breaking of the Ge-Ge bond by HF in aqueous solution (SiGe modeled as the cluster GeH(GeH3)(SiH3)-GeH3), explicit solvation by 3 extra waters, 1 molar etchant, direct channel, not via an adduct
functional: ωB97M-V/SMD//B3LYP-D4
remark: this method missed its lab check; ωB97M-V's barriers for Ge and SiGe are far above those from measured etch rates
free energy of activation ΔG_act (25 °C, max. rise from reactants or any prior minimum): 165.1 kJ/mol
log10 of the reaction rate per bond in 1/s from the Eyring equation at 25 °C with 1 M etchant: -16.1
log_10 of the per-bond second-order Eyring rate constant (M⁻¹ s⁻¹) at 25 °C in the dilute limit: -16.1

aqueous cleavage of the Si-O bond of Si(OH)3-OAs(OH)2 (a cluster model of arsenic-doped oxide) by water (helped by H3PO4), 1 M etchant, 3 more waters treated explicitly, associative channel
functional: PBE0-D3(BJ)/SMD//B3LYP-D4
remark: this method missed its lab check
free energy of activation ΔG_act (25 °C, max. rise from reactants or any prior minimum): 68.4 kJ/mol
log10 of the reaction rate per bond in 1/s from the Eyring equation at 25 °C with 1 M etchant: 0.8

reaction in which H2O2 oxidizes the Si-Si bond of the silicon model cluster SiH(OH)2-SiH3 in water, pathway other than the lowest located, oxidation via two or more elementary steps, 3 additional waters treated explicitly, 1 molar etchant
functional: DLPNO-CCSD(T)/CBS//B3LYP-D4 plus ωB97M-V/SMD solvation
remark: this method missed its lab check
free energy of activation ΔG_act (25 °C, max. rise from reactants or any prior minimum): 95.5 kJ/mol

the aqueous cleavage of the Si-O bond of SiH2(OH)-OSiH3 (a cluster model of hydrogen silsesquioxane) by acid hydrolysis with H3O⁺, 3 further explicit waters, etchant at 1 mol/L, associative path
functional: PBE0-D3(BJ)/SMD//B3LYP-D4
remark: this method missed its lab check; probably too high, as the hydronium must stay beside the bond
free energy of activation ΔG_act (25 °C, max. rise from reactants or any prior minimum): 77.6 kJ/mol
log10 of the reaction rate per bond in 1/s from the Eyring equation at 25 °C with 1 M etchant: -0.8

aqueous Si(OSiH3)2(OH)-OH + HF + H3O⁺ reaction (Si–O cleavage, SiO2 cluster model), with 3 extra water molecules treated explicitly, 1 mol L⁻¹ preassembled etchant, via an associative pathway
functional: LC-ωPBE-D3(BJ)/SMD//B3LYP-D4
remark: this method missed its lab check
free energy of activation ΔG_act (25 °C, max. rise from reactants or any prior minimum): 76.3 kJ/mol
log10 of the reaction rate per bond in 1/s from the Eyring equation at 25 °C with the preassociated etchant complex at 1 M: -0.6

aqueous cleavage of the Si-N bond of Si(OH)3-NH2 (a cluster model of silicon nitride) by NH2OH (by its O), 3 extra explicit H2O, [etchant] = 1 M, associative alternative to the lowest pathway found
functional: ωB97M-V/C-PCM//B3LYP-D4
remark: this method missed its lab check; ωB97M-V's Si-N barriers are far below those from measured etch rates
free energy of activation ΔG_act (25 °C, max. rise from reactants or any prior minimum): 67.4 kJ/mol

the aqueous cleavage of the Si-Si bond of Si(SiH3)2F-SiH3 (a cluster model of silicon) by HF2⁻, 3 further explicit waters, etchant at 1 mol/L, associative path
functional: ωB97M-V/C-PCM//B3LYP-D4
remark: this method missed its lab check; B3LYP-D4 and ωB97M-V disagree, so the saddle may be misplaced
free energy of activation ΔG_act (25 °C, max. rise from reactants or any prior minimum): 76.5 kJ/mol
log10 of the reaction rate per bond in 1/s from the Eyring equation at 25 °C with 1 M etchant: -0.6

aqueous cleavage of the Si-O bond of Si(CH2Cl)(OH)2-OSiH3 (a cluster model of a low-k film or a silane's monolayer) by F⁻, 1 M etchant, 3 more waters treated explicitly, associative channel
functional: r2SCAN-D4/SMD//B3LYP-D4
remark: this method missed its lab check
free energy of activation ΔG_act (25 °C, max. rise from reactants or any prior minimum): 52.4 kJ/mol
log10 of the reaction rate per bond in 1/s from the Eyring equation at 25 °C with 1 M etchant: 3.6